Simulation summary

[G0W0@r2SCAN] ordered Ga0.2Al0.8 (I4/m): lifetime of electrons at 2 eV by G0W0 = 12.2 fs, inelastic mean free path of electrons at 2 eV by G0W0 = 18.3 nm, inelastic mean free path of electrons at 5 eV by G0W0 = 4.4 nm, lifetime of holes at 2 eV by G0W0 = 11.3 fs, inelastic mean free path of holes at 2 eV by G0W0 = 15.6 nm
[G0W0@r2SCAN] Ca2Ni (Pnma), start: r²SCAN: lifetime of electrons at 2 eV by G0W0 = 3.7 fs, inelastic mean free path of electrons at 2 eV by G0W0 = 0.9 nm, lifetime of holes at 2 eV by G0W0 = 2.5 fs, inelastic mean free path of holes at 2 eV by G0W0 = 0.2 nm, inelastic mean free path of electrons at 5 eV by G0W0 = 0.2 nm
[G0W0@r2SCAN] LuB3C (P4/mbm), start: r²SCAN: lifetime of electrons at 2 eV by G0W0 = 9.0 fs, inelastic mean free path of electrons at 2 eV by G0W0 = 3.9 nm, lifetime of holes at 2 eV by G0W0 = 7.0 fs, inelastic mean free path of holes at 2 eV by G0W0 = 5.1 nm, inelastic mean free path of electrons at 5 eV by G0W0 = 0.8 nm
[G0W0@r2SCAN] MgHgSn (F-43m): lifetime of electrons at 2 eV by G0W0 = 8.3 fs, inelastic mean free path of electrons at 2 eV by G0W0 = 6.6 nm, inelastic mean free path of electrons at 5 eV by G0W0 = 2.6 nm, lifetime of holes at 2 eV by G0W0 = 7.8 fs, inelastic mean free path of holes at 2 eV by G0W0 = 6.7 nm
[G0W0@r2SCAN] TiNbS3 (R-3), start: r²SCAN: lifetime of electrons at 2 eV by G0W0 = 2.3 fs, inelastic mean free path of electrons at 2 eV by G0W0 = 0.3 nm, lifetime of holes at 2 eV by G0W0 = 8.8 fs, inelastic mean free path of holes at 2 eV by G0W0 = 2.9 nm, inelastic mean free path of electrons at 5 eV by G0W0 = 0.3 nm
[G0W0@r2SCAN] Ti6Al2O (P-3m1), start: r²SCAN: lifetime of electrons at 2 eV by G0W0 = 3.8 fs, inelastic mean free path of electrons at 2 eV by G0W0 = 0.6 nm, lifetime of holes at 2 eV by G0W0 = 3.1 fs, inelastic mean free path of holes at 2 eV by G0W0 = 0.6 nm, inelastic mean free path of electrons at 5 eV by G0W0 = 0.3 nm
[G0W0@r2SCAN] Mg2Ir (I4/mmm), start: r²SCAN: lifetime of electrons at 2 eV by G0W0 = 6.5 fs, inelastic mean free path of electrons at 2 eV by G0W0 = 5.6 nm, lifetime of holes at 2 eV by G0W0 = 5.4 fs, inelastic mean free path of holes at 2 eV by G0W0 = 1.4 nm, inelastic mean free path of electrons at 5 eV by G0W0 = 1.9 nm
[G0W0@r2SCAN] Zn3Al (Pm-3m): lifetime of electrons at 2 eV by G0W0 = 15.0 fs, inelastic mean free path of electrons at 2 eV by G0W0 = 24.4 nm, inelastic mean free path of electrons at 5 eV by G0W0 = 5.1 nm, lifetime of holes at 2 eV by G0W0 = 12.2 fs, inelastic mean free path of holes at 2 eV by G0W0 = 16.8 nm
[G0W0@r2SCAN] thallium monoselenide (Fm-3m): lifetime of electrons at 2 eV by G0W0 = 9.3 fs, inelastic mean free path of electrons at 2 eV by G0W0 = 5.3 nm, inelastic mean free path of electrons at 5 eV by G0W0 = 2.3 nm, lifetime of holes at 2 eV by G0W0 = 3.8 fs, inelastic mean free path of holes at 2 eV by G0W0 = 2.7 nm
[G0W0@r2SCAN] HfNb3C4 (P-3m1): lifetime of electrons at 2 eV by G0W0 = 9.3 fs, inelastic mean free path of electrons at 2 eV by G0W0 = 3.6 nm, inelastic mean free path of electrons at 5 eV by G0W0 = 1.0 nm, lifetime of holes at 2 eV by G0W0 = 9.1 fs, inelastic mean free path of holes at 2 eV by G0W0 = 4.4 nm
[G0W0@r2SCAN] tantalum disilicide (I4/mmm): lifetime of electrons at 2 eV by G0W0 = 17.1 fs, inelastic mean free path of electrons at 2 eV by G0W0 = 14.5 nm, inelastic mean free path of electrons at 5 eV by G0W0 = 2.5 nm, lifetime of holes at 2 eV by G0W0 = 8.9 fs, inelastic mean free path of holes at 2 eV by G0W0 = 5.0 nm
[G0W0@r2SCAN] Li2BaIr (Cmcm), start: r²SCAN: lifetime of electrons at 2 eV by G0W0 = 3.4 fs, inelastic mean free path of electrons at 2 eV by G0W0 = 1.3 nm, lifetime of holes at 2 eV by G0W0 = 3.2 fs, inelastic mean free path of holes at 2 eV by G0W0 = 0.4 nm, inelastic mean free path of electrons at 5 eV by G0W0 = 0.5 nm
[G0W0@r2SCAN] ordered YTe0.75Se0.25 (P-3m1), start: r²SCAN: lifetime of electrons at 2 eV by G0W0 = 4.4 fs, inelastic mean free path of electrons at 2 eV by G0W0 = 1.8 nm, inelastic mean free path of electrons at 5 eV by G0W0 = 0.5 nm
[G0W0@r2SCAN] CaYTe2 (P-3m1), start: r²SCAN: lifetime of electrons at 2 eV by G0W0 = 4.1 fs, inelastic mean free path of electrons at 2 eV by G0W0 = 1.2 nm, inelastic mean free path of electrons at 5 eV by G0W0 = 0.8 nm
[G0W0@r2SCAN] ScTiPd3 (I4mm): lifetime of electrons at 2 eV by G0W0 = 3.3 fs, inelastic mean free path of electrons at 2 eV by G0W0 = 0.6 nm, inelastic mean free path of electrons at 5 eV by G0W0 = 0.6 nm, lifetime of holes at 2 eV by G0W0 = 9.1 fs, inelastic mean free path of holes at 2 eV by G0W0 = 1.9 nm
[G0W0@r2SCAN] CdAl3Sb4 (I-42m), start: r²SCAN: lifetime of electrons at 2 eV by G0W0 = 24.8 fs, inelastic mean free path of electrons at 2 eV by G0W0 = 11.4 nm, lifetime of holes at 2 eV by G0W0 = 2.1 fs, inelastic mean free path of holes at 2 eV by G0W0 = 1.0 nm, inelastic mean free path of electrons at 5 eV by G0W0 = 1.4 nm
[G0W0@r2SCAN] HfZn2Al (P4/mmm), start: r²SCAN: lifetime of electrons at 2 eV by G0W0 = 10.9 fs, inelastic mean free path of electrons at 2 eV by G0W0 = 7.8 nm, lifetime of holes at 2 eV by G0W0 = 6.1 fs, inelastic mean free path of holes at 2 eV by G0W0 = 4.3 nm, inelastic mean free path of electrons at 5 eV by G0W0 = 1.8 nm
[G0W0@r2SCAN] HfTe (P-6m2): lifetime of electrons at 2 eV by G0W0 = 11.9 fs, inelastic mean free path of electrons at 2 eV by G0W0 = 6.3 nm, inelastic mean free path of electrons at 5 eV by G0W0 = 1.0 nm, lifetime of holes at 2 eV by G0W0 = 11.4 fs, inelastic mean free path of holes at 2 eV by G0W0 = 4.5 nm
[G0W0@r2SCAN] aluminum diboride (P6/mmm): lifetime of electrons at 2 eV by G0W0 = 18.2 fs, inelastic mean free path of electrons at 2 eV by G0W0 = 24.6 nm, inelastic mean free path of electrons at 5 eV by G0W0 = 4.7 nm, lifetime of holes at 2 eV by G0W0 = 25.7 fs, inelastic mean free path of holes at 2 eV by G0W0 = 30.1 nm
[G0W0@r2SCAN] ScZr3C4 (Pm-3m): lifetime of electrons at 2 eV by G0W0 = 17.6 fs, inelastic mean free path of electrons at 2 eV by G0W0 = 15.8 nm, inelastic mean free path of electrons at 5 eV by G0W0 = 2.5 nm, lifetime of holes at 2 eV by G0W0 = 4.5 fs, inelastic mean free path of holes at 2 eV by G0W0 = 1.4 nm
[G0W0@r2SCAN] Ag2CdBi (Pmm2): lifetime of electrons at 2 eV by G0W0 = 14.3 fs, inelastic mean free path of electrons at 2 eV by G0W0 = 14.2 nm, inelastic mean free path of electrons at 5 eV by G0W0 = 2.8 nm, lifetime of holes at 2 eV by G0W0 = 10.2 fs, inelastic mean free path of holes at 2 eV by G0W0 = 8.5 nm
[G0W0@r2SCAN] CuAl4 (Cmmm): lifetime of electrons at 2 eV by G0W0 = 9.8 fs, inelastic mean free path of electrons at 2 eV by G0W0 = 11.7 nm, inelastic mean free path of electrons at 5 eV by G0W0 = 2.9 nm, lifetime of holes at 2 eV by G0W0 = 10.4 fs, inelastic mean free path of holes at 2 eV by G0W0 = 11.8 nm
[G0W0@r2SCAN] Cu3Si (Pm-3m), start: r²SCAN: lifetime of electrons at 2 eV by G0W0 = 12.3 fs, inelastic mean free path of electrons at 2 eV by G0W0 = 12.3 nm, lifetime of holes at 2 eV by G0W0 = 18.0 fs, inelastic mean free path of holes at 2 eV by G0W0 = 5.6 nm, inelastic mean free path of electrons at 5 eV by G0W0 = 3.9 nm
[G0W0@r2SCAN] KMoS (P6_3/m), start: r²SCAN: lifetime of electrons at 2 eV by G0W0 = 2.2 fs, inelastic mean free path of electrons at 2 eV by G0W0 = 0.5 nm, lifetime of holes at 2 eV by G0W0 = 5.2 fs, inelastic mean free path of holes at 2 eV by G0W0 = 0.9 nm, inelastic mean free path of electrons at 5 eV by G0W0 = 0.2 nm
[G0W0@r2SCAN] Sn2Sb (I4_1/amd): lifetime of electrons at 2 eV by G0W0 = 12.2 fs, inelastic mean free path of electrons at 2 eV by G0W0 = 13.9 nm, inelastic mean free path of electrons at 5 eV by G0W0 = 2.6 nm, lifetime of holes at 2 eV by G0W0 = 9.5 fs, inelastic mean free path of holes at 2 eV by G0W0 = 9.3 nm
[G0W0@r2SCAN] TiMoN2 (Pmmn): lifetime of electrons at 2 eV by G0W0 = 8.9 fs, inelastic mean free path of electrons at 2 eV by G0W0 = 2.2 nm, inelastic mean free path of electrons at 5 eV by G0W0 = 0.5 nm, lifetime of holes at 2 eV by G0W0 = 4.8 fs, inelastic mean free path of holes at 2 eV by G0W0 = 2.1 nm
[G0W0@r2SCAN] Mo3Pd4 (R-3), start: r²SCAN: lifetime of electrons at 2 eV by G0W0 = 5.4 fs, inelastic mean free path of electrons at 2 eV by G0W0 = 1.0 nm, lifetime of holes at 2 eV by G0W0 = 4.8 fs, inelastic mean free path of holes at 2 eV by G0W0 = 0.7 nm, inelastic mean free path of electrons at 5 eV by G0W0 = 1.1 nm
[G0W0@r2SCAN] ScTi3Mo3 (R-3), start: r²SCAN: lifetime of electrons at 2 eV by G0W0 = 5.6 fs, inelastic mean free path of electrons at 2 eV by G0W0 = 1.3 nm, lifetime of holes at 2 eV by G0W0 = 3.4 fs, inelastic mean free path of holes at 2 eV by G0W0 = 0.6 nm, inelastic mean free path of electrons at 5 eV by G0W0 = 0.4 nm
[G0W0@r2SCAN] dimolybdenum phosphide (P-62m), start: r²SCAN: lifetime of electrons at 2 eV by G0W0 = 4.2 fs, inelastic mean free path of electrons at 2 eV by G0W0 = 0.7 nm, lifetime of holes at 2 eV by G0W0 = 7.1 fs, inelastic mean free path of holes at 2 eV by G0W0 = 1.5 nm, inelastic mean free path of electrons at 5 eV by G0W0 = 0.4 nm
[G0W0@r2SCAN] BiP (C2/m), start: r²SCAN: lifetime of electrons at 2 eV by G0W0 = 14.1 fs, inelastic mean free path of electrons at 2 eV by G0W0 = 10.3 nm, lifetime of holes at 2 eV by G0W0 = 7.9 fs, inelastic mean free path of holes at 2 eV by G0W0 = 5.1 nm, inelastic mean free path of electrons at 5 eV by G0W0 = 1.7 nm
[G0W0@r2SCAN] PdScTe (Pnma), start: r²SCAN: lifetime of electrons at 2 eV by G0W0 = 2.0 fs, inelastic mean free path of electrons at 2 eV by G0W0 = 0.4 nm, lifetime of holes at 2 eV by G0W0 = 9.3 fs, inelastic mean free path of holes at 2 eV by G0W0 = 2.2 nm, inelastic mean free path of electrons at 5 eV by G0W0 = 0.4 nm
[G0W0@r2SCAN] hafnium monochloride (P4/nmm): lifetime of electrons at 2 eV by G0W0 = 3.4 fs, inelastic mean free path of electrons at 2 eV by G0W0 = 1.1 nm, inelastic mean free path of electrons at 5 eV by G0W0 = 0.4 nm, lifetime of holes at 2 eV by G0W0 = 1.7 fs, inelastic mean free path of holes at 2 eV by G0W0 = 0.7 nm